* triclinic IrNb4Se10 (P-1, No. 2): r2SCAN+rVV10 5d-projected electron count per Ir site in the occupied bands 7.7, barycentre of the filled part of the Ir 5d band referenced to the Fermi energy -3.43 eV, 4d-projected electron count per Nb site in the occupied bands 4.0, 4p-projected electron count per Se site in the occupied bands 4.3, barycentre of the filled part of the Se 4p band referenced to the Fermi energy -3.53 eV
* monoclinic La5Ni5Zn2 (C2/m, No. 12): r²SCAN 5d-projected electron count per La site in the occupied bands 2.5, barycentre of the filled part of the La 5d band referenced to the Fermi energy -2.01 eV, 4f-projected electron count per La site in the occupied bands 0.2, barycentre of the filled part of the La 4f band referenced to the Fermi energy -1.50 eV, 3d-projected electron count per Ni site in the occupied bands 8.9, barycentre of the filled part of the Ni 3d band referenced to the Fermi energy -1.83 eV
* hexagonal CaCu4Al6 (P-6m2, No. 187): r²SCAN 3d-projected electron count per Cu site in the occupied bands 9.7, barycentre of the filled part of the Cu 3d band referenced to the Fermi energy -4.06 eV, 3p-projected electron count per Al site in the occupied bands 2.5, barycentre of the filled part of the Al 3p band referenced to the Fermi energy -3.85 eV
* CaNpF6 (Fm-3m): r2SCAN+U 6d-projected electron count per Np site in the occupied bands 1.1, band center ε_6d − E_VBM of occupied Np states -4.21 eV, 5f-projected electron count per Np site in the occupied bands 3.6, band center ε_5f − E_VBM of occupied Np states -0.78 eV, 2p-projected electron count per F site in the occupied bands 5.6, band center ε_2p − E_VBM of occupied F states -3.54 eV
* RbMn2PuBr8 (P-3): r2SCAN+U 4p-projected electron count per Rb site in the occupied bands 6.0, band center ε_4p − E_VBM of occupied Rb states -10.08 eV, 3d-projected electron count per Mn site in the occupied bands 5.2, band center ε_3d − E_VBM of occupied Mn states -3.32 eV, 6d-projected electron count per Pu site in the occupied bands 1.8, 5f-projected electron count per Pu site in the occupied bands 5.3
* triclinic Pd4Cu2Al (P1, No. 1): r²SCAN 4d-projected electron count per Pd site in the occupied bands 9.4, barycentre of the filled part of the Pd 4d band referenced to the Fermi energy -3.00 eV, 3d-projected electron count per Cu site in the occupied bands 9.8, barycentre of the filled part of the Cu 3d band referenced to the Fermi energy -2.52 eV, 3p-projected electron count per Al site in the occupied bands 2.1, barycentre of the filled part of the Al 3p band referenced to the Fermi energy -4.06 eV
* tetragonal LaPd2SnAs (P4/nmm, No. 129): r²SCAN 5d-projected electron count per La site in the occupied bands 2.0, barycentre of the filled part of the La 5d band referenced to the Fermi energy -2.46 eV, 4f-projected electron count per La site in the occupied bands 0.2, barycentre of the filled part of the La 4f band referenced to the Fermi energy -1.82 eV, 4d-projected electron count per Pd site in the occupied bands 9.3, barycentre of the filled part of the Pd 4d band referenced to the Fermi energy -3.38 eV
* hexagonal GdZnIn (P63/mmc, No. 194): r²SCAN 5s-projected electron count per In site in the occupied bands 1.3, barycentre of the filled part of the In 5s band referenced to the Fermi energy -6.01 eV, 5p-projected electron count per In site in the occupied bands 2.8, barycentre of the filled part of the In 5p band referenced to the Fermi energy -2.16 eV
* Zr10GeBi6 (P-31m): r²SCAN 4d-projected electron count per Zr site in the occupied bands 3.2, barycentre of the filled part of the Zr 4d band referenced to the Fermi energy -2.05 eV, 4s-projected electron count per Ge site in the occupied bands 1.3, barycentre of the filled part of the Ge 4s band referenced to the Fermi energy -9.10 eV, 4p-projected electron count per Ge site in the occupied bands 3.1, barycentre of the filled part of the Ge 4p band referenced to the Fermi energy -2.80 eV
* monoclinic Ca3Cu3Al8 (C2/m, No. 12): r²SCAN 3d-projected electron count per Cu site in the occupied bands 9.7, barycentre of the filled part of the Cu 3d band referenced to the Fermi energy -3.54 eV, 3p-projected electron count per Al site in the occupied bands 2.5, barycentre of the filled part of the Al 3p band referenced to the Fermi energy -2.97 eV
* monoclinic NaEu(SO4)2 (P21/m, No. 11): r²SCAN 5d-projected electron count per Eu site in the occupied bands 1.1, band center ε_5d − E_VBM of occupied Eu states -4.08 eV, 4f-projected electron count per Eu site in the occupied bands 6.2, band center ε_4f − E_VBM of occupied Eu states -0.96 eV, 3p-projected electron count per S site in the occupied bands 1.2, band center ε_3p − E_VBM of occupied S states -6.17 eV
* triclinic C11H8BrN3O (P-1, No. 2): r2SCAN+rVV10 2p-projected electron count per N site in the occupied bands 3.5, band center ε_2p − E_VBM of occupied N states -4.62 eV, 4p-projected electron count per Br site in the occupied bands 5.0, band center ε_4p − E_VBM of occupied Br states -2.61 eV
* Mo2FeGaN (P4/mmm): r²SCAN 4p-projected electron count per Ga site in the occupied bands 2.3, barycentre of the filled part of the Ga 4p band referenced to the Fermi energy -3.57 eV, 2p-projected electron count per N site in the occupied bands 4.0, barycentre of the filled part of the N 2p band referenced to the Fermi energy -7.00 eV
* Rh2FeSb (I4/mmm): r²SCAN 4d-projected electron count per Rh site in the occupied bands 8.5, barycentre of the filled part of the Rh 4d band referenced to the Fermi energy -2.95 eV, 3d-projected electron count per Fe site in the occupied bands 6.6, barycentre of the filled part of the Fe 3d band referenced to the Fermi energy -3.47 eV, 5s-projected electron count per Sb site in the occupied bands 1.5, barycentre of the filled part of the Sb 5s band referenced to the Fermi energy -11.23 eV
* Sr2Zn5Sn3 (Ibam): r²SCAN 3d-projected electron count per Zn site in the occupied bands 10, barycentre of the filled part of the Zn 3d band referenced to the Fermi energy -7.64 eV, 5s-projected electron count per Sn site in the occupied bands 1.7, barycentre of the filled part of the Sn 5s band referenced to the Fermi energy -7.63 eV, 5p-projected electron count per Sn site in the occupied bands 4.0, barycentre of the filled part of the Sn 5p band referenced to the Fermi energy -2.67 eV
* monoclinic Sr2In2Ge3 (C2/m, No. 12): r²SCAN 4p-projected electron count per Ge site in the occupied bands 3.3, barycentre of the filled part of the Ge 4p band referenced to the Fermi energy -1.92 eV
* florenskyite (TiFeP): r²SCAN 3d-projected electron count per Ti site in the occupied bands 3.1, barycentre of the filled part of the Ti 3d band referenced to the Fermi energy -2.51 eV, 3d-projected electron count per Fe site in the occupied bands 6.8, barycentre of the filled part of the Fe 3d band referenced to the Fermi energy -2.81 eV, 3p-projected electron count per P site in the occupied bands 3.9, barycentre of the filled part of the P 3p band referenced to the Fermi energy -5.26 eV
* orthorhombic NiScAlO4 (Imma, No. 74): r2SCAN+U 2p-projected electron count per O site in the occupied bands 5.1, band center ε_2p − E_VBM of occupied O states -3.06 eV
* monoclinic CaSc2Se4 (P2/m, No. 10): r2SCAN+rVV10 3d-projected electron count per Sc site in the occupied bands 1.6, 4p-projected electron count per Se site in the occupied bands 4.9, band center ε_4p − E_VBM of occupied Se states -2.34 eV
* hexagonal Zr5ZnGe3 (P63/mcm, No. 193): r²SCAN 4d-projected electron count per Zr site in the occupied bands 3.2, barycentre of the filled part of the Zr 4d band referenced to the Fermi energy -1.79 eV, 3d-projected electron count per Zn site in the occupied bands 9.9, barycentre of the filled part of the Zn 3d band referenced to the Fermi energy -7.52 eV, 4s-projected electron count per Ge site in the occupied bands 1.4, barycentre of the filled part of the Ge 4s band referenced to the Fermi energy -8.76 eV
* orthorhombic PuRuB4 (Pbam, No. 55): r²SCAN 2p-projected electron count per B site in the occupied bands 2.3, barycentre of the filled part of the B 2p band referenced to the Fermi energy -4.58 eV
* orthorhombic FrAgNpSe3 (Cmcm, No. 63): r2SCAN+rVV10 4d-projected electron count per Ag site in the occupied bands 9.8, band center ε_4d − E_VBM of occupied Ag states -3.68 eV, 6d-projected electron count per Np site in the occupied bands 2.3, 5f-projected electron count per Np site in the occupied bands 4.0, band center ε_5f − E_VBM of occupied Np states -0.74 eV, 4p-projected electron count per Se site in the occupied bands 4.6
* Rb2Mo3As3 (P-6m2): r2SCAN+rVV10 4p-projected electron count per Rb site in the occupied bands 6.0, barycentre of the filled part of the Rb 4p band referenced to the Fermi energy -12.08 eV, 4d-projected electron count per Mo site in the occupied bands 5.2, barycentre of the filled part of the Mo 4d band referenced to the Fermi energy -2.23 eV, 4s-projected electron count per As site in the occupied bands 1.7, barycentre of the filled part of the As 4s band referenced to the Fermi energy -10.56 eV
* monoclinic BaLa8Ir4 (C2/m, No. 12): r²SCAN 5p-projected electron count per Ba site in the occupied bands 5.9, barycentre of the filled part of the Ba 5p band referenced to the Fermi energy -14.67 eV, 5d-projected electron count per La site in the occupied bands 2.1, barycentre of the filled part of the La 5d band referenced to the Fermi energy -2.15 eV, 4f-projected electron count per La site in the occupied bands 0.2, barycentre of the filled part of the La 4f band referenced to the Fermi energy -2.41 eV